Simulation summary

formula & space group & case & functional & remark & result & measured \\
\hline
C₁₇H₂₃ (0001) surface & P3̄ & - & r2SCAN+rVV10 & - & valence band maximum below the vacuum level 3.40 eV & - \\
PbCl4 & C2/c & - & r2SCAN+rVV10 & - & elastic shear modulus 6 GPa; Young's modulus E 14 GPa & - \\
LiMg4RhF12 & I41md & (101) surface & DFT-r2SCAN & may be polar & surface energy 0.84 J/m2 & - \\
SrCuGa (201) surface & P2₁3 & - & DFT-r2SCAN & - & electron work function 3.22 eV & - \\
Ca₁₁ZrC₂₄ & P1̄ & - & DFT-r2SCAN & - & crystallographic density Dx 2.44 g/cm3; E_compound − E_competing phases 138 meV atom⁻¹; crystal binding energy relative to isolated atoms 6.00 eV/atom & - \\
monoclinic GaAlO3 & C2/m & - & r2SCAN+rVV10 & with most of the surface rearranged & mean specific surface energy of the Wulff polyhedron 1.24 J/m2; percentage of total facet area from the dominant form in the equilibrium morphology 49 %; Wulff shape flatness 1.23; elongation of the equilibrium crystal habit 1.14; Wadell sphericity of the Wulff polyhedron 0.83; E_form (5 nm NP) -2.643 eV/atom & - \\
Na₃ScCl₆ & P3̄1c & no spin & r2SCAN+rVV10 & - & cell volume per atom 24.3 Å³ per atom & - \\
BeSc2GeS6 & P21/c & - & DFT-r2SCAN & - & cell volume per atom 21.8 Å³ per atom & - \\
ordered Sn₀.₂Ge₀.₄Si₀.₄ & C2 & - & the study of doping limits (r2SCAN+rVV10, against HSE06's band edges) & - & n-type doping limit below the conduction band minimum -0.46 eV; p-type pinning energy relative to the VBM -1.37 eV & - \\
Cu₁₆Mg₇PdSi₈Se₂₄S₈ & Cm & - & r2SCANh & - & cell volume per atom 20.9 Å³ per atom & - \\
Hf₃Ni₃Sb₄ & I4̄3d & - & DFT-r2SCAN & - & crystallographic density Dx 10.78 g/cm3; E_compound − E_competing phases 52 meV atom⁻¹; crystal binding energy relative to isolated atoms 4.93 eV/atom & - \\
LiY₂CuSe₄ (010) surface & Pmc2₁ & - & DFT-r2SCAN & - & valence band maximum below the vacuum level 5.26 eV & - \\
MgIn₂SeS₃ & P4₁ & - & r2SCAN+rVV10 & - & cell volume per atom 22.8 Å³ per atom & - \\
TiAgAl & P2/m & (001) surface & DFT-r2SCAN & - & electron work function 4.16 eV & - \\
IrTe₂ (iridium ditelluride) & Pa3̄ & - & DFT-r2SCAN & - & crystallographic density Dx 10.82 g/cm3; E_compound − E_competing phases 98 meV atom⁻¹; crystal binding energy relative to isolated atoms 4.13 eV/atom; density of states at the Fermi energy 0.78 per eV per atom & IrTe2 (P-3m1): density 10.3 g/cm³ (X-ray density) \\
K₆PdAs₂ & R3̄m & - & r2SCAN+rVV10 & - & magnetic moment per atom 0.00 μB per atom & - \\
KHfO(AsO₄) & Pna2₁ & - & DFT-HSE06 & - & calculated energy band gap 5.67 eV & - \\
Sr₂Ru₂O₇ & Cmc2₁ & - & DFT-r2SCAN & - & crystallographic density Dx 5.74 g/cm3; E_compound − E_competing phases 28 meV atom⁻¹; crystal binding energy relative to isolated atoms 5.22 eV/atom & - \\
IrMo₁₇S₃₆ & Cm & - & HSE06+D3 & - & calculated energy band gap 0.28 eV & - \\
Bi₃O₄Cl & I23 & - & DFT-HSE06 & - & calculated direct band gap 3.77 eV & - \\
Na2YBiTe4 & P2/m & - & r2SCAN+rVV10 & - & calculated direct band gap 1.86 eV & - \\
orthorhombic zinc tantalate & - & neutral vacant O site & DFT-r2SCAN & - & net moment change per monovacancy (ΔM_vac) 0.00 μB & - \\
LiCuGaAlS₄ (011) surface & P222₁ & - & r2SCAN+rVV10 & - & surface energy 0.75 J/m2 & - \\
ordered Cs₀.₂₅K₀.₂₅Li₀.₅MnAs & P4mm & - & DFT-r2SCAN & - & magnetic moment per atom 0.00 μB per atom & - \\
Pd2Cd5 & Ibam & slab: large & DFT-r2SCAN & +1.03 eV and +1.15 eV on other faces & E_ads(H) − E_ads(CO) (r²SCAN) 0.85 eV & - \\
Sr₂₄MoSi₇O₈ & Pm & - & r2SCAN+rVV10 & - & E_form -1.40 eV/atom & - \\
Sr₁₀Sb₂Te₇ & Cmcm & - & r2SCAN+rVV10 & - & E_form -1.79 eV/atom & - \\
SrThO₃ (strontium thorate) & R3c & - & r2SCAN, at 0 K, by one route & - & spontaneous electric polarisation (Ps) 36.6 μC cm⁻² & - \\
ordered Ba₀.₅Sr₀.₅TiO₃ & Fm3̄m & - & DFT-r2SCAN & - & crystallographic density Dx 5.60 g/cm3; crystal binding energy relative to isolated atoms 6.44 eV/atom & - \\
Sc₂Tc₃Ga (0001) surface & P6₃/mmc & - & RPBE & - & energy of nitrogen adsorption with the revised Perdew–Burke–Ernzerhof (RPBE) functional -0.85 eV; energy of oxygen adsorption with the revised Perdew–Burke–Ernzerhof (RPBE) functional -0.90 eV; RPBE adsorption energy difference E_ads(N) − E_ads(O) 0.05 eV & - \\
Sr₄GeS₂ & I4₁/amd & - & DFT-r2SCAN & - & elastic shear modulus 22 GPa; Young's modulus E 55 GPa & - \\
MgTi₃Zn₂Ga₁₀ & P4/mmm & - & DFT-r2SCAN & - & E_form -0.27 eV/atom & - \\